Computed values

PBEsol ΔSCF on r²SCAN+rVV10 geometries predicts that an F atom (bonded to H, and to Hf of the surface; donating an H bond to F) of intact adsorbed HF on amorphous HfO2 with 6.7 F atoms/nm² (0.84 nm⁻² coverage) (remark: its lab check passed, but had no case like this; one small patch, and a learned potential made the glass; the surface is metastable, as it has a lower form; at best metastable, as a reacted form is lower; a bond of the surface opens) has a F 1s binding energy (referenced to the vacuum level of the adsorbate-free surface, calibrated to one measured line) of 692.78 eV.